{"formula": "ordered Sr1.5Ca0.5Zn", "sg": "P4/mmm, No. 123", "xc": "r²SCAN+SOC", "D(E) averaged from about 0.2 eV below to about 0.2 eV above EF [states/eV per atom]": 0.827}
{"formula": "Cd2ZnTe3", "sg": "C2", "xc": "HSE06", "calculated largest energy gap near the Fermi level [eV]": 1.657, "calculated gap between the highest occupied and lowest unoccupied levels [eV]": 1.657}